When the reaction ZnEt* → Zn* + Et* (further dissociation; following ZnEt2 → ZnEt* + Et*; the grafted Zn is bonded to two O of the surface) on bare (101) face of anatase-phase TiO₂ (surface cell area 1.16 nm²) is calculated with transition-state theory on r²SCAN+rVV10 (remark: not checked against measurements; a lower path may exist), the log10 of k in 1/s for the activated step at a temperature of 100 °C is -6.2, the log10 of k in 1/s for the activated step at a temperature of 200 °C is -2.3, the log10 of k in 1/s for the activated step at a temperature of 300 °C is 0.2 and the log10 of k in 1/s for the activated step at a temperature of 400 °C is 2.0.
When the surface step Zr(CH₂)(CH₃)* → Zr(CH₃)* + CH₂* on Al-terminated ZrAl₃(110) with the D0₂₃ structure is calculated with optB88-vdW//rev-vdW-DF2 (remark: this method puts whole depositions too far uphill), the reaction energy at infinite separation of the adsorbed species is 0.13 eV.
We ran HISS on interstitial H next to an O-on-N substitution in gallium nitride (overall spin moment 1 μB when the defect charge is +1, 0 μB when it is 0, metastable arrangement when it is +1) (remark: one charge is never the lowest (negative U); the pair isn't bound at some charges; this method missed its lab check) and found that its transition level ε(0/+) measured from the VBM is 1.47 eV and its transition level ε(0/+) measured down from the CBM is 2.58 eV.
When interstitially incorporated Mo in amorphous GeSe (net charge +2, Fermi energy at midgap, cell average over ground-state sites) is calculated with PBEsol on r²SCAN geometries (remark: not checked against measurements; a learned potential made the glass), the solution energy referenced to bulk Mo is 0.35 eV and the insertion energy relative to an isolated Mo atom is -6.77 eV.
We ran HSE06 hybrid DFT on DB_Si (Si2O back-bond configuration) with added Cl near the Al₂O₃/Si(001) interface (0.6 Å beneath the top (001) surface of Si in contact with Al₂O₃, interface 1) (remark: one site in one model; the site was built around H, so may be tight; a lower structure may be missing; not checked against measurements) and found that its passivation reaction energy ΔEr (products minus reactants, Cl₂ molecules as the atom reservoir, EF at mid-gap of Si) is -2.15 eV and its defect passivation energy with HCl as the reactant and 1/2 H₂ as the byproduct (Fermi energy at the center of the silicon bandgap, negative if exothermic) is -1.17 eV.
When an O atom (bonded to 1 In and 2 Ga; to 1 In and 3 Ga without the defect; 2.12 Å from the defect) at an O vacancy holding one H (charge +1; as H on metal; the missing O was bonded to 1 In, 1 Ga and 2 Zn; nearest metals Zn at 1.9 Å, Zn at 1.9 Å, In at 2.2 Å, Ga at 2.5 Å and Ga at 3.6 Å) in a-InGaZnO (In:Ga:Zn = 1:4:1) is calculated with r2SCAN meta-GGA (remark: not checked against measurements; a learned potential made the glass; without the cell's charged background, about 0.2 eV higher per unit of positive charge; with the core hole its sign may differ), the initial-state O 1s core-level binding energy shift relative to the O average in the defect-free film is -0.01 eV and the initial-state O 1s core-level binding energy shift relative to the same atom in the defect-free structure is 0.07 eV.
We ran r²SCAN + transition-state theory with a kT/h prefactor on missing O atom near the interface of an Al₂SiO₅ film on GaN(0001) (0.8 Å into the amorphous Al2SiO5 from interface 1, the Ga face, (0001), of GaN against Al2SiO5, total charge 0, reaction: the O vacancy + H2 → 2 H on its cations) (remark: one path at one site in one model; not checked against measurements) and found that its zero-point-corrected log10 of the reverse reaction rate in s⁻¹ at 125 °C is -1.3 and its zero-point-corrected log10 of the reverse reaction rate in s⁻¹ at 400 °C is 4.7.
We ran rev-vdW-DF2 on the reaction Ta(HN(CH3)2)(N(CH3)2)4N* → Ta(N(CH3)2)4N* + HN(CH3)2* on N-terminated ε-TaN(10-11) (remark: this method missed its lab check) and found that its forward activation barrier from the adsorbed reactant is 0.24 eV.